Calculated properties

Al_Si at the N_2O≡Si• dangling-bond site near the Si4O5N2/Si(001) interface (depth in a-Si4O5N2 = 1.9 Å, relative to interface 1) was studied in r²SCAN (remark: one site in one model; shallow levels aren't counted), where its stable charge across the gap of Si equals 0.00 e. an O vacancy near the interface of nitrided SiO2 on Si(110) (0.6 Å into the amorphous SiO2 from interface 1, at a site bonded to 2 Si) was studied in r²SCAN (remark: one site in one model; shallow levels aren't counted), where its stable charge across the gap of Si equals 0.00 e. Within HSE06, P_Si in the vicinity of the HfO2/Si(001) interface (8.5 Å beneath the top (001) surface of Si in contact with HfO2, interface 1) (remark: one site in one model; shallow levels aren't counted) is found to have a stable charge across the gap of Si of 1 e. P on Si's site near the interface of HfO2/SiO2 on Si(001) (3.1 Å beneath the top (001) surface of Si in contact with SiO2, interface 1) was studied in HSE06 (remark: one site in one model; shallow levels aren't counted), where its stable charge across the gap of Si equals 1 e.